At the ωB97M-V/SMD//B3LYP-D4 level, the wet chemical oxidation of the Ge-Te bond in GeTe (cluster model GeH2(OH)-TeGeH3) by aqueous Br2 (3 further explicit waters, etchant at 1 mol/L, multistep oxidation) (remark: this method missed its lab check) shows an activation free energy at 25 °C (largest rise from the reactants or any earlier minimum) of 28.0 kJ mol⁻¹, a decadic logarithm of the Eyring–Polanyi rate per bond in s⁻¹ at 25 °C with etchant at 1 mol dm⁻³ of 7.9 and a log_10 of the per-bond second-order Eyring rate constant (M⁻¹ s⁻¹) at 25 °C in the dilute limit of 7.9. At the r²SCAN level, an O atom (bonded to 1 In, 2 Ga and 1 Zn; to 2 Ga and 1 Zn without the defect; 3.25 Å from the defect) at interstitial H (charge +1; as a hydroxyl; nearest metals Ga at 2.4 Å, Zn at 2.5 Å, Ga at 3.1 Å, Ga at 3.2 Å and Ga at 3.3 Å) in amorphous indium gallium zinc oxide with an atomic ratio of In:Ga:Zn = 1:4:1 (remark: such values missed their lab check; a learned potential made the glass; includes a lasting rearrangement of the glass; the sign means little, as η is near 1) shows a ¹⁷O QCC (C_Q) of -4.23 MHz and a quadrupolar asymmetry parameter ηQ of 0.95. According to PBEsol on HSE06 geometries, interstitial H (charge 0; spin moment 1 μB; 0.6 Å into the amorphous SiO2 from the interface; nearest its centre are H at 0.0 Å, Si at 1.5 Å and O at 2.5 Å) in a stack of film of SiO2 on (001) Si0.75Ge0.25 fully strained to Si (remark: atoms' shifts narrowly missed their lab check; one small model of the interface; the alloy is an ordered stand-in; includes a wider rearrangement of the stack) has an initial-state O 1s BE with the defect minus that without it, for one atom 3.1 Å from the defect center of 0.10 eV, an initial-state Si 2p BE with the defect minus that without it, for one atom 3.1 Å from the defect center of -0.16 eV, a defect-induced initial-state Si 2p binding-energy shift for one atom 3.2 Å from the defect center (3rd highest value among 3 site types at that distance) of -0.01 eV, a change in Si 2p binding energy on introducing the defect (initial-state model, single-atom value, 2nd highest among 3 kinds of site 3.2 Å from the defect centre) of 0.07 eV, an initial-state Si 2p binding-energy shift caused by the defect (mean over 2 atoms 3.2 Å from the defect's centre, the highest in value of 3 sorts there) of 0.43 eV and an initial-state O 1s BE with the defect minus that without it, for one atom 3.5 Å from the defect center of 0.03 eV. According to HSE06, Mo on Ge's site in diamond-cubic Ge (space group Fd-3m) (at the measured lattice, charge 0, spin 1, about Td symmetry, nucleus: Mo with 4 Ge at 2.48 to 2.49 Å, part of the defect and with the most spin) (remark: transition-metal guests' couplings missed their lab check; the orbital term is left out, and may be large) has a principal value of A(⁹⁵Mo) smallest in magnitude of 38.3 MHz, an intermediate-magnitude principal value of the ⁹⁵Mo hyperfine tensor of 38.3 MHz, a principal value of A(⁹⁵Mo) largest in magnitude of 38.3 MHz and a ⁹⁵Mo isotropic HFCC due to spin polarization of the core electrons of 15.5 MHz. At the ωB97M-V//r2SCAN+rVV10 level, pyridine adsorbed on bare zinc-blende ZnS(110) (coverage 0.82 per nm², intact) (remark: the same calculation in r2SCAN+rVV10 missed its lab check) shows an energy of adsorption, negative when adsorption is favorable of -1.32 eV. According to RPBE//rev-vdW-DF2, the reaction N2H4* → 2 NH2* on Rh(111) precovered with 1.9 (MeCp) per nm² (1.57 nm² cell) (remark: any barrier to entering the layer is left out) has an Ea,app (from the gas-phase reactant) of 0.30 eV. At the r²SCAN level, a Ga atom (bonded to 4 O; 3.84 Å from the defect) at an O vacancy (charge 0; the missing O was bonded to 3 Ga; nearest metals Ga at 1.6 Å, Ga at 1.7 Å, Ga at 2.3 Å, Ga at 2.9 Å and Ga at 3.1 Å) in amorphous oxide of In and Ga in the atomic ratio 1:2 (remark: such values missed their lab check; a learned potential made the glass) shows a ⁷¹Ga quadrupole coupling constant (C_Q) of 11.3 MHz and a quadrupolar asymmetry parameter ηQ of 0.70. According to r2SCAN with half a core hole, an O atom (neighbours Ga at 1.86 Å (which has 4 O), Ga at 1.90 Å (4 O), Ga at 1.92 Å (4 O); 3.82 Å from the defect) at an O vacancy (charge +2; the missing O was bonded to 1 In and 2 Ga; nearest metals In at 1.9 Å, Ga at 2.0 Å, Ga at 2.6 Å, Ga at 2.7 Å and In at 3.3 Å) in amorphous In-Ga oxide (In:Ga = 1:5) (1 eV broadening, energy scale calibrated to ZnO's measured peak) (remark: not checked against measurements; a learned potential made the glass; includes a lasting rearrangement of the glass) has an O K-edge XANES peak height (absolute cross section, peak 1 of 3) of 1.46 Mb, a maximum cross-section σ_max of O K-edge absorption peak 2 of 3 of 1.19 Mb and a peak absorption cross section σ_peak at the oxygen K edge (3rd peak out of 3) of 0.35 Mb. At the PBEsol (partly with r2SCAN force constants) + T-matrix and Boltzmann transport level, substitutional germanium on the indium site (Ge_In) in ZnInGaO4 (space group R3m) (ordered model, charge +1, no free-carrier scattering, 1e20 defects/cm³) (remark: the same calculation in r2SCAN missed its lab check on dopants that give free carriers; the defect's scattering is probably a little low; the real, disordered material conducts heat much less well) shows a lattice contribution to the thermal conductivity in the c direction at 300 K of 15.8 W m-1 K-1. According to PBEsol on HSE06 geometries, the gallium–carbon complex (Ga_Si–C_Si) in 4H-SiC (4H polytype, charge 0, spin 1/2, on the hexagonal site of Si and the quasi-cubic site of Si, about Cs symmetry, nucleus: Ga with 4 C at 1.97 to 2.20 Å, part of the defect, 2.2 Å from the atom with the most spin) has a nuclear quadrupole coupling constant (NQCC) of gallium-69 of 44.0 MHz and a net unpaired spin inside the atomic Voronoi polyhedron of 0.041 electrons. At the optB88-vdW//rev-vdW-DF2 level, HCOOH adsorbed on the MeCp-precovered Ru(0001) surface (1.9 MeCp/nm²) (1.59 nm² cell) (remark: the same calculation in rev-vdW-DF2 missed its lab check on clean surfaces; the clean surface's cell may differ in width) shows an adsorption energy penalty vs. the clean surface (positive = weaker binding) of 0.00 eV. According to HSE06-D3(BJ)//r2SCAN+rVV10 with a ωB97M-V cluster correction, the etch step (*O)SiF3 + PF3(g) → *OPF2 + SiF4(g) (PF3 breaking the last Si-O back bond; once the site has reacted with 1 HF) on α-quartz SiO2(0001) slab at a geminal hydroxyl coverage of 9.7 OH/nm² (1.44 nm² cell) (remark: not checked against measurements; a better way to the gas may need less) has an E_des of the gaseous product of 0.28 eV. At the binary-encounter-Bethe (BEB) theory on Hartree-Fock orbitals with an ωB97M-V threshold level, gaseous GaHF (name: fluorohydridogallium) (remark: this method missed its lab check) shows a maximum total ionisation cross section by electron impact of 4.30 Å². At the LAK on r2SCAN geometries level, an O atom (bonded to 2 In and 2 Ga; 3.50 Å from the defect) at interstitial H (charge -1; as H on metal; nearest metals In at 1.8 Å, In at 1.9 Å, Zn at 3.0 Å, In at 3.2 Å and Ga at 3.2 Å) in amorphous In-Ga-Zn oxide (In:Ga:Zn = 3:2:1) (remark: such values missed their lab check; a learned potential made the glass; usually not the lowest form at this charge; includes a lasting rearrangement of the glass) shows a ¹⁷O QCC (C_Q) of 4.80 MHz. At the r2SCAN+rVV10 level, layered hexagonal Zn0.67Mg0.33O doped with 4.17 cat% Ca, held flat (stress-free, one quasi-random Zn30Mg16Ca2O48 cell) shows a mean atomic charge of Zn from Bader analysis of 1.30 e, a mean atomic charge of Mg from Bader analysis of 1.74 e, a mean atomic charge of Ca from Bader analysis of 1.50 e and a mean atomic charge of O from Bader analysis of -1.45 e. According to ωB97M-V//r2SCAN+rVV10, a neutral B atom on In's site in clean InP (110) (1.47 nm² cell) (remark: r2SCAN+rVV10 missed its lab check) has an E_seg (layer 6 → top layer), negative if favorable of -0.47 eV, an E_seg (layer 6 → layer 2), negative if favorable of -0.32 eV, a segregation energy from the sixth atomic layer to the third atomic layer, negative if favourable of -0.09 eV and an energy change on moving the atom from the sixth to the fourth layer of -0.05 eV. According to optB86b-vdW, a bilayer of GaSe-type Ga2SeTe (Te-Ga-Ga-Se from the bottom) on ZrSe2 sliding from AbC AccA to AbC BaaB stacking (sites lettered from the bottom, anions in capitals, strained to a common lattice) (remark: not checked against measurements; rough, as the gap is nearly or fully closed; sensitive to the choice of valence shells) has an interlayer binding energy (in AbC AccA stacking) of 21.71 meV/Å², a ΔEs per unit cell, starting from AbC AccA stacking of 28.90 meV per unit cell, a ΔE/A for sliding out of AbC AccA stacking of 2.253 meV Å⁻², a sliding barrier out of AbC BaaB stacking of 5.79 meV per unit cell and a maximum interlayer shear stress for sliding out of AbC AccA stacking of 416 MPa. At the HSE06 level, a native zirconium interstitial (Zr_i) in baddeleyite (ZrO2) (net spin 1 μB at charge +1 and 0 μB at charge 0) (remark: such values missed their lab check) shows a structural relaxation energy of the q = +1 state from the atomic positions of the q = 0 state of 0.62 eV, a S (q = +1, from the q = 0 geometry) of 15, an effective vibrational quantum ħΩ at charge +1 along the generalized coordinate Q between charge states +1 and 0 of 30 meV, a structural relaxation energy of the q = 0 state from the atomic positions of the q = +1 state of 0.58 eV, a S (q = 0, from the q = +1 geometry) of 14 and an effective vibrational quantum ħΩ at charge 0 along the generalized coordinate Q between charge states +1 and 0 of 29 meV. At the HSE06 level, carbon on oxygen's site with extra hydrogen near the interface of amorphous SiO2 on amorphous InGaZnO4, model 2 (6.6 Å into the amorphous InGaZnO4 from interface 1) (remark: one site in one model; includes a wider rearrangement of the stack; an unsure charge correction; the passivant doesn't stay bonded at the defect; its depth differs with its charge; not checked against measurements) shows a dissociation energy for release of a free H atom, EF = E_VBM of a-InGaZnO4 of 5.61 eV and a detachment energy of hydrogen as a free atom when the Fermi level lies at midgap of amorphous InGaZnO4 of 4.30 eV. According to rev-vdW-DF2//r2SCAN+rVV10, the ligand transfer F* + GeCl4 → Cl* + GeFCl3, which hands Cl to a top Al atom (originally bonded to 4 F and 2 O) on AlOF in the amorphous phase (1.39 nm² cell) (remark: r2SCAN+rVV10 missed its lab check on barriers; one site of one small amorphous model; the starting site has a lower form) has an energy barrier from the adsorbed state of 0.94 eV, a transition-state energy relative to the separated reactants of 0.52 eV, a backward barrier from the adsorbed product state of 0.90 eV and an effective barrier including desorption, defined as the largest rise from any state to a later state of 0.94 eV. According to HSE06 on r2SCAN+rVV10 geometries, tetragonal (P42/nmc) HfO2 with La on 6.25% of the cation sites and Nb on 6.25% of the cation sites (clamped to the polar phase's (001) plane at -2% biaxial strain, in its own lowest orientation, one quasi-random Hf28La2Nb2O64 cell) (remark: not checked against measurements; the tetragonal cell is distorted, and is tetragonal only on average) has a highest occupied electronic level measured from that of the polar Pca2_1 film, with energies lined up at the anions of -0.20 eV and an anion-aligned conduction band edge, with the polar Pca21 film's conduction band edge as zero of 0.08 eV. At the ωB97M-V/C-PCM//B3LYP-D4 level, aqueous Ga-N scission with H3PO4 as the etching species (GaCl2(H2O)-NHGa(OH)2(H2O) cluster for GaN) (3 further explicit waters, etchant at 1 mol/L, a path on which the metal first binds the new group) (remark: this method missed its lab check; includes the metal's uptake of water; the metal may hold too few waters; forms with a further bridge, which can be much lower, were left out) shows a relative Gibbs energy of the pre-reactive complex (25 °C, separated reactants as zero) of 0.1 kJ mol⁻¹, a ΔG of TS1 for Ga-O bond formation at 25 °C with respect to the separate reactants of 9.1 kJ mol⁻¹, a Gibbs free energy of the intermediate (bond intact, new non-water ligand on the metal) relative to the separated reactants at 25 °C of -14.8 kJ mol⁻¹, a ΔG‡(TS2) with respect to the separated reactants for Ga–N bond scission at 25 °C of 34.8 kJ mol⁻¹ and a ΔG of the product complex vs. separated reactants (25 °C) of -50.7 kJ mol⁻¹. At the RPBE//rev-vdW-DF2 level, the reaction Al(CH3)2Cl* → Al(CH3)2* + Cl* on Al/Cu-terminated η2-CuAl(001) (axes b < c < a) shows an activation energy from the adsorbed reactant of 0.47 eV and an Ea,app (from the gas-phase reactant) of -0.30 eV. At the HISS level, niobium at a substitutional site (Nb_C) in cubic diamond (C) (net spin 0 μB at charge +1 and 1 μB at charge 0) (remark: such values missed their lab check) shows a vertical emission energy for radiative electron capture at charge state +1 of 2.41 eV, an E_opt (vertical), electron photoionization to the conduction band from charge 0 of 3.80 eV, a vertical emission energy for recombination of a valence band hole with the defect in charge state 0 of 2.22 eV and an E_opt (vertical), hole photoionization to the valence band from charge +1 of 3.61 eV.